According to LDA, Ca2Pd2Mg (space group Immm) (on the lattice of Ca2Pd2Ag) has a density of states within about 0.2 eV of the Fermi level of 0.426 states/eV per atom.
According to WC, IrRhPt2 (space group #156) has a density of states within about 0.2 eV of the Fermi level of 1.430 states/eV per atom and a mean Fermi velocity of 3.494 10⁵ m/s.
According to GGA-PBE, tetragonal CsO2 (space group I4/mmm) (+3% biaxial strain in the (110) plane) has a density of states within about 0.2 eV of the Fermi level of 2.266 states/eV per atom and a mean Fermi velocity of 0.826 10⁵ m/s.
According to r²SCAN, TiTa3Al2C2 (space group #156) has a density of states within about 0.2 eV of the Fermi level of 0.322 states/eV per atom, a shear modulus (Hill average) of 132.1 GPa, a Young's modulus (Hill average) of 322.9 GPa, an elastic constant C11 of 360.6 GPa, an elastic constant C12 of 118.5 GPa and an elastic constant C13 of 112.7 GPa.
At the RPBE level, NiCu3 (space group #47) shows a density of states within about 0.2 eV of the Fermi level of 0.552 states/eV per atom and a mean Fermi velocity of 4.463 10⁵ m/s.
According to PW91, HfWVC3 (space group #156) has a density of states within about 0.2 eV of the Fermi level of 0.461 states/eV per atom.
At the vdW-DF-cx level, TaNbP2 (space group #123) shows a density of states within about 0.2 eV of the Fermi level of 0.699 states/eV per atom.
At the r²SCAN level, HfNi2 (space group #227) (constrained to the YNi2 lattice) shows a density of states within about 0.2 eV of the Fermi level of 0.553 states/eV per atom and a largest spin moment on one atom of 0.000 μB.
At the GGA-PBEsol level, LaPb3 (space group #221) (P = 2 GPa) shows a density of states within about 0.2 eV of the Fermi level of 0.653 states/eV per atom, a shear modulus (Hill average) of 27.76 GPa, a Young's modulus (Hill average) of 72.81 GPa, an elastic constant C11 of 88.38 GPa, an elastic constant C12 of 52.39 GPa and an elastic constant C44 of 37.12 GPa.
At the LAK level, B20 PtAl (space group P213) (at 7.5 GPa) shows a density of states within about 0.2 eV of the Fermi level of 0.177 states/eV per atom.
At the GGA-PBEsol level, Os (space group P63/mmc) (at 4.5 GPa) shows a density of states within about 0.2 eV of the Fermi level of 0.564 states/eV per atom, a mean Fermi velocity of 8.085 10⁵ m/s, a Drude plasma energy (mean over directions) of 8.666 eV, a Drude plasma energy (in the basal plane) of 8.168 eV, a Drude plasma energy (along c) of 9.586 eV and a resistivity times mean free path, ρλ (mean over directions) of 5.461 10⁻¹⁶ Ω m².
At the GGA-PBEsol level, Ca2Pd2Ag (space group #71) shows a density of states within about 0.2 eV of the Fermi level of 0.330 states/eV per atom, a shear modulus (Hill average) of 26.12 GPa, a Young's modulus (Hill average) of 69.97 GPa, a Poisson's ratio (Hill average) of 0.339, a longitudinal speed of sound in a polycrystal of 4.140 km/s and a transverse speed of sound in a polycrystal of 2.042 km/s.
According to LAK, TiTaSi2 (space group P4/mmm) (on the lattice of TiTaAl2) has a density of states within about 0.2 eV of the Fermi level of 0.554 states/eV per atom.
According to GGA-PBE, Ag (space group Fm-3m) has a density of states within about 0.2 eV of the Fermi level of 0.271 states/eV per atom and a mean Fermi velocity of 14.12 10⁵ m/s.
According to AM05, ω-zirconium (space group #191) has a density of states within about 0.2 eV of the Fermi level of 0.960 states/eV per atom and a mean Fermi velocity of 3.371 10⁵ m/s.
According to r2SCAN+rVV10+SOC, Ag2InAu (space group P4/mmm) has a density of states within about 0.2 eV of the Fermi level of 0.270 states/eV per atom and a mean Fermi velocity of 12.42 10⁵ m/s.
According to GGA-PBE, Au3Pd (space group Pm-3m) (on the lattice of Au3Cu) (remark: doubtful) has a density of states within about 0.2 eV of the Fermi level of 0.321 states/eV per atom.
According to GGA-PBEsol, rock salt scandium monosulphide ((111) biaxial strain, ε = +3%) has a density of states within about 0.2 eV of the Fermi level of 0.504 states/eV per atom, a mean Fermi velocity of 7.344 10⁵ m/s, a Drude plasma energy (mean over directions) of 6.518 eV, a Drude plasma energy (in the basal plane) of 6.484 eV, a Drude plasma energy (along c) of 6.585 eV and a resistivity times mean free path, ρλ (mean over directions) of 9.009 10⁻¹⁶ Ω m².
At the r²SCAN level, TiMoGe (space group #156) shows a density of states within about 0.2 eV of the Fermi level of 0.594 states/eV per atom, a mean Fermi velocity of 2.825 10⁵ m/s, an elastic constant C11 of 177.3 GPa, an elastic constant C12 of 127.5 GPa, an elastic constant C13 of 136.6 GPa and an elastic constant C33 of 219.5 GPa.
At the GGA-PBEsol level, TiGa3 (space group #123) (constrained to the TiAl3 lattice) shows a density of states within about 0.2 eV of the Fermi level of 0.643 states/eV per atom, a mean Fermi velocity of 4.608 10⁵ m/s, a Drude plasma energy (mean over directions) of 5.273 eV, a Drude plasma energy (in the basal plane) of 5.375 eV, a Drude plasma energy (along c) of 5.061 eV and a resistivity times mean free path, ρλ (mean over directions) of 10.05 10⁻¹⁶ Ω m².
At the GGA-PBEsol level, cubic rhenium(VI) oxide ((111) biaxial strain, ε = -2%) (remark: doubtful) shows a density of states within about 0.2 eV of the Fermi level of 0.211 states/eV per atom.
At the LDA (VWN) level, diamond cubic elemental tin ((001) biaxial strain, ε = +1.5%) shows a density of states within about 0.2 eV of the Fermi level of 0.102 states/eV per atom.
At the GGA-PBE level, omega-phase titanium (uniaxial [1-100] strain of +1%, laterally clamped) shows a density of states within about 0.2 eV of the Fermi level of 0.940 states/eV per atom and a mean Fermi velocity of 2.230 10⁵ m/s.
According to GGA-PBE, NbRuRhAl (space group #99) has a density of states within about 0.2 eV of the Fermi level of 0.650 states/eV per atom and a mean Fermi velocity of 4.056 10⁵ m/s.